Calculations on InMe3 adsorbed on β-Si3N4(10-10) with 4.5 NH2 and 4.5 NH per nm² (coverage 0.76 per nm², intact) with rev-vdW-DF2//r²SCAN+rVV10 (remark: not checked against measurements) yield an adsorption energy (negative if bound) of -1.10 eV.
Calculations on adsorbed cyclo[CH2CH2CH2CH2CH2CH2] on Si-terminated TiSi2(021) in the C49 structure (lattice setting a < c < b) with rev-vdW-DF2 (remark: this method missed its lab check) yield an adsorption energy (negative if bound) of -0.40 eV and a formation energy (against CH4(g) and H2(g)) of 3.41 eV.
With vdW-DF2, we obtain for CHF3 adsorption on the pristine TiN(111) slab with Ti termination (coverage 1.08 per nm², intact) (remark: the same calculation in r2SCAN+rVV10 missed its lab check) an adsorption energy (negative if bound) of -0.17 eV.
With RPBE//rev-vdW-DF2, we obtain for Ir(hfac)(CO)2 adsorbed on Ir(211) precovered with 7.7 O per nm² (1.82 nm² cell, hfac: hexafluoroacetylacetonate) (remark: the same calculation in rev-vdW-DF2 missed its lab check on clean surfaces) an adsorption energy (negative if bound) of 1.00 eV.
With ωB97M-V//r²SCAN+rVV10, we obtain for WF6 adsorbed on GaN(0001) with 3/4 ML Cl (three Cl per four top Ga atoms) (coverage 0.95 per nm², intact) (remark: not checked against measurements; the slab has an unscreened polarization field) an adsorption energy (negative if bound) of -0.26 eV.
With r²SCAN+rVV10//rev-vdW-DF2, we obtain for CH3CH2OH on Mo(110) with 8.0 preadsorbed Cl atoms per nm² (1.12 nm² cell) (remark: the same calculation in rev-vdW-DF2 missed its lab check on clean surfaces) an adsorption energy (negative if bound) of -0.60 eV and a change in adsorption energy from the clean surface (positive if weaker) of 0.47 eV.
Calculations on iodine adatom on the aluminum-terminated Ni2Al3(10-11) surface with RPBE//rev-vdW-DF2 (remark: the same calculation in rev-vdW-DF2 missed its lab check) yield an adsorption energy (negative if bound) of -2.94 eV and a formation energy (against HI(g) and H2(g)) of -1.91 eV.
Calculations on Ni(CO)4* on Ni/Si-terminated NiSi(111) precovered with 3.5 CH3/nm² (1.16 nm² cell) with RPBE//rev-vdW-DF2 (remark: the same calculation in rev-vdW-DF2 missed its lab check on clean surfaces) yield an adsorption energy (negative if bound) of 0.24 eV.
With optB88-vdW//rev-vdW-DF2, we obtain for AlH(CH3)2 on Al-terminated RuAl(100) with a preadsorbed CH3 density of 6.5 × 10¹⁴ cm⁻² (1.07 nm² cell) (remark: the same calculation in rev-vdW-DF2 missed its lab check on clean surfaces) an adsorption energy (negative if bound) of -1.18 eV and a change in adsorption energy from the clean surface (positive if weaker) of 0.79 eV.
With r²SCAN+rVV10//rev-vdW-DF2, we obtain for Rh(CH2CHCH2)(CO)2 adsorbed on Al/Rh-terminated RhAl(110) precovered with 2.0 CH2CHCH2 per nm² (1.01 nm² cell) (remark: the same calculation in rev-vdW-DF2 missed its lab check on clean surfaces) an adsorption energy (negative if bound) of -3.23 eV and a change in adsorption energy from the clean surface (positive if weaker) of 0.10 eV.
With rev-vdW-DF2, we obtain for SiBr2 adsorbed on the Si-terminated NbSi2(10-12) surface precovered with 15.6 Si atoms/nm² (1.53 nm² cell) (remark: this method missed its lab check on clean surfaces; the surface itself rearranges; an adsorbed state may be short-lived; the layer has a lower arrangement that the search missed; the layer is metastable) an adsorption energy (negative if bound) of -2.54 eV.
Calculations on MeOH adsorbed on bare amorphous HfO2 (coverage 0.84 per nm², intact) with r²SCAN+rVV10 (remark: not checked against measurements; one small patch, and a learned potential made the glass; at best metastable, as a reacted form is lower in r2SCAN+rVV10) yield an adsorption energy (negative if bound) of -1.83 eV.
With vdW-DF2, we obtain for GaEt3 on bare Al(111) (coverage 0.91 per nm², intact) (remark: the same calculation in r2SCAN+rVV10 missed its lab check; at best metastable, as a reacted form is lower in r2SCAN+rVV10) an adsorption energy (negative if bound) of -0.60 eV.
Calculations on O3 on the bare dimer-reconstructed (100) surface of diamond, (2×1) with symmetric dimers (coverage 0.99 per nm², intact) with rev-vdW-DF2//r²SCAN+rVV10 (remark: the same calculation in r2SCAN+rVV10 missed its lab check) yield an adsorption energy (negative if bound) of -4.62 eV.
With optB88-vdW//rev-vdW-DF2, we obtain for N2 on Rh(111) with 6.0 preadsorbed Cl atoms per nm² (1.01 nm² cell) (remark: the same calculation in rev-vdW-DF2 missed its lab check on clean surfaces) an adsorption energy (negative if bound) of -0.64 eV and a change in adsorption energy from the clean surface (positive if weaker) of -0.01 eV.
Calculations on adsorbed Mo(CO)6 on the Si-terminated tetragonal-phase MoSi2(112) slab with a preadsorbed CH3 coverage of 4.8 nm⁻² (1.65 nm² cell) with RPBE//rev-vdW-DF2 (remark: the same calculation in rev-vdW-DF2 missed its lab check on clean surfaces) yield an adsorption energy (negative if bound) of 0.22 eV.